Simulation summary

| compound | system | method | remark | result |
|---|---|---|---|---|
| Mo(HN(CH3)2)(N(CH3)2)3(NH) adsorbed on Mo/N-terminated β-Mo2N(001) | - | rev-vdW-DF2 | - | shortest bond from adsorbate Mo to surface Mo 2.84 Å; shortest bond from adsorbate N to surface Mo 1.99 Å; longest Mo-N bond length within the adsorbate 2.40 Å; longest C-N bond length within the adsorbate 1.48 Å |
| MoCp adsorbed on Mo(110) precovered with 10.7 O per nm² | 1.12 nm² surface supercell | rev-vdW-DF2 | the layer has a lower arrangement that the search missed | shortest bond from adsorbate Mo to surface Mo 2.55 Å; longest Mo-C bond length within the adsorbate 2.37 Å; longest C-C bond length within the adsorbate 1.43 Å |